{"compound": "CuPd₂Sn", "space_group": "P4/mmm, #123", "method": "r²SCAN", "formation energy [eV/atom]": -0.35}
{"compound": "Sc₄PSeS₂", "space_group": "P2/m, #10", "method": "r²SCAN", "density of states within about 0.2 eV of the Fermi level [states/eV per atom]": 0.434}